Q: What does r²SCAN+rVV10 give for tricarbonyl(trimethylenemethane)ruthenium adsorbed on bare noncrystalline HfO2 (1.19 nm² cell) (remark: one patch of a glass that a learned potential made; the adsorbed molecule has a nearly broken bond)?
A: The molecular adsorption energy (negative if bound) is -1.24 eV.

Q: What does transition-state theory on rev-vdW-DF2//r²SCAN+rVV10 give for the reaction MoF6 → MoF4* + F* + F* at a full inhibitor layer of aniline (bound by aniline → C6H6N* + ½ H2; 2.6 per nm²) on clean molybdenum (110) surface (1.54 nm² cell, gas at 10 Pa) (remark: not checked against measurements; each molecule is taken to wait as the bound ion; the inhibitors move aside, over an unknown barrier; with estimated vibrations)?
A: The log10 of the back-reaction rate constant in s⁻¹ at 400 °C is 2.3.

Task: estimate the transition-state theory on optB88-vdW//r²SCAN+rVV10 result for the reaction Ru(tmm)(CO)3 → Ru(tmm)(CO)2* + CO* (Ru(tmm)(CO)3 = tricarbonyl(trimethylenemethane)ruthenium) at a full inhibitor layer of (dimethylamino)dimethyl(octyl)silane (bound by SiMe2(nOct)(NMe2) → SiC12H28N* + ½ H2; 1.9 per nm²) on clean ruthenium (0001) surface (1.57 nm² cell, gas at 10 Pa) (remark: not checked against measurements; from a constrained structure, not a true saddle; the rate leaves out the wait in a deeper state, so may be far too fast; the top may be a constrained point on the way into the layer; with estimated vibrations).
Answer: Arrhenius activation energy at 250 °C, relative to the adsorbed state 0.49 eV, log10 of the forward rate constant from the adsorbed state (s⁻¹) at 250 °C 7.3, log10 of the back-reaction rate constant in s⁻¹ at 250 °C -4.9 and lg of the reactive collision probability at the surface at 250 °C -0.3

Q: What does transition-state theory on rev-vdW-DF2//r²SCAN+rVV10 give for the reaction Ru(EtCp)2 → C14H17Ru* + H* (by C-H scission; Ru(EtCp)2 = bis(ethylcyclopentadienyl)ruthenium) at a full inhibitor layer of (dimethylamino)trimethylsilane (bound by SiMe3(NMe2) → SiC5H14N* + ½ H2; 2.0 per nm²), less one molecule per cell, on clean copper (100) surface (1.01 nm² cell, gas at 10 Pa) (remark: not checked against measurements; crowded by its periodic images; with estimated vibrations)?
A: The Arrhenius activation energy at 250 °C, relative to the adsorbed state is 1.03 eV and the log10 of the forward rate constant from the adsorbed state (s⁻¹) at 250 °C is 3.7.

Q: What does transition-state theory on optB88-vdW//r²SCAN+rVV10 give for the reaction Mo(CO)6 → Mo(CO)5* + CO* on (2×1)-O/W(110) with 1/2 ML of O at 3-fold sites (1.13 nm² cell, gas at 10 Pa) (remark: r2SCAN+rVV10 missed its lab check on sticking probabilities; a bond of the adsorbed molecule is much longer than in the gas; the product can fall back, so it assumes a further step that takes 1 s)?
A: The log10 of the net turnover frequency in s⁻¹ at 150 °C, neglecting competing reactions is -3.1, the log10 of the net turnover frequency in s⁻¹ at 250 °C, neglecting competing reactions is -5.3, the log10 of the net turnover frequency in s⁻¹ at 350 °C, neglecting competing reactions is -6.8 and the log10 of the net turnover frequency in s⁻¹ at 450 °C, neglecting competing reactions is -7.8.

Q: What does r²SCAN+rVV10 give for the reaction Mo(cht)(CO)3 → C10H7MoO3* + H* (by C-H scission, and then H2O leaves to the gas, taking the surface's OH with it; Mo(cht)(CO)3 = tricarbonyl(cycloheptatriene)molybdenum) on native oxide of Co metal (wurtzite CoO(0001) model, 5.7 bridging OH groups per nm²) (1.40 nm² cell)?
A: The transition-state Bader charge of the reacting Co atom is 1.23 e, the transition-state Bader charge of the reacting O atom is -1.22 e, the transition-state Bader charge of the reacting C atom is -0.45 e and the transition-state Bader charge of the reacting H atom is 0.43 e.

Q: What does optB88-vdW//r²SCAN+rVV10 give for the reaction [C6H6N]* + Si2Cl6 → Cl* + [C6H6N]Si(SiCl3)Cl2 at a full inhibitor layer of aniline (bound by aniline → C6H6N* + ½ H2; 4.5 per nm²) on pristine (100) surface of TiN (1.78 nm² cell) (remark: not checked against measurements; other bonds change too)?
A: The overall reaction energy, separated reactants to separated products is 0.36 eV.

Task: estimate the transition-state theory on optB88-vdW//r²SCAN+rVV10 result for the reaction O-H* + MoOCl4 → O-MoOCl3* + HCl on amorphous InGaZnO4 surface with an OH density of 6.9 nm⁻² (1.16 nm² cell, gas at 10 Pa) (remark: r2SCAN+rVV10 missed its lab check on sticking probabilities; a higher saddle may lie on the way; an unconfirmed saddle; from a constrained structure, not a true saddle; includes a rearrangement of the surface; one patch of a glass that a learned potential made; the adsorbed molecule has a nearly broken bond; the slab has a lower form; with estimated vibrations).
Answer: Arrhenius activation energy at 250 °C, relative to the adsorbed state 1.56 eV and log10 of the forward rate constant from the adsorbed state (s⁻¹) at 250 °C -1.4